Simulation summary

formula	symmetry	system	functional	remark	result	lab value
Hf2Zr4TiNbO16	Imm2, no. 44	-	DFT (PBEsol)	-	computed band gap 0.00 eV	-
hafnium zirconate	Pc, no. 7	(010) surface plane, film thickness 10.6 Å	RPBE	-	EA 2.84 eV	-
antifluorite Li2Te	Fm-3m	-	PET-MAD-S 1.6+D3(BJ) (machine-learned potential)	-	E_form -1.22 eV atom⁻¹	formation enthalpy = -85 kcal/mol (298 K)
TiPtSi	F-43m, no. 216	(110) surface plane, film thickness 6.3 Å	DFT (PBE)	-	specific surface energy 2.06 J/m2	-
B2 cobalt monoaluminide	-	(110) surface plane, film thickness 9.9 Å	DFT-LDA	-	mean NN distance 2.389 angstrom; geometric slab thickness excluding atomic radii 8.138 angstrom; shortest interatomic distance 2.344 angstrom	-
AuAlGa	F-43m, no. 216	(110) surface plane, film thickness 8.5 Å	PBEsol+D3(BJ)	doubtful: it includes the strain energy of another functional's geometry	specific surface energy 1.59 J/m2	-
Cs2HF	R-3m	-	DFT (PBE)	doubtful	hole effective mass (harmonic mean over directions) 6.189 m_e; isotropic shear modulus μ (Hill approximation) 8.09 GPa; Hill-averaged Young's modulus 20.35 GPa; c11 24.20 GPa; c12 8.53 GPa; c13 9.27 GPa	-
Ga3Al3Sb3BiAs2	Cm	-	r²SCAN+D3(BJ)	doubtful: it includes the strain energy of another functional's geometry	mixing energy relative to GaAlSbBi and GaAlSbAs in the R3m structure -2.155 meV atom⁻¹	-
B2 CoFe	Pm-3m, no. 221	(110) surface plane, film thickness 10.0 Å	DFT (PBE)	-	N(E) within ~0.2 eV of EF 0.637 states/eV per atom; near-EF spin polarization -50.59 %; maximum site-projected spin moment 2.886 Bohr magnetons	-
Ga4TeSeS2	-	isolated sheet	MS2	doubtful	E_vac − E_VBM 5.59 eV	-
CuInSn2P4	I-4, no. 82	Vac_In^{×}, 32-atom simulation cell	PW91	-	computed largest gap near EF 0.299 eV; computed energy gap between occupied and unoccupied states 0.000 eV	-
Pb2TeS	P4/mmm	-	revTPSS	-	mixing energy relative to PbTe and PbS in the Fm-3m structure 87.82 meV atom⁻¹	-